Calculated properties

cubic potassium trifluoromanganate by PBE => largest spin moment on one atom 4.474 μB; vs measured: ordered moment = 5 μB (perovskite, for Mn)
tetragonal strontium disilicide by r²SCAN+D4 => density of states within about 0.2 eV of the Fermi level 0.284 states/eV per atom